Simulation summary

DFT (PBEsol) predicts that HgMg<sub>3</sub>S<sub>3</sub>Te (Cm) has a V/N of 25.4 Å^3/atom.
PBE+D3(BJ) predicts that GaBNAs (P-6m2) ([11-20] axis strained uniaxially by +2%) has a V/N of 16.1 Å^3/atom.
PBEsol+D3(BJ) predicts that S (R-3) has a calculated minimum direct energy gap of 1.916 eV.
DFT (PBEsol) gives NaLuHf2O6 (Pmm2) (remark: doubtful) a reciprocal of the direction-averaged inverse hole effective mass of 1.605 m_0.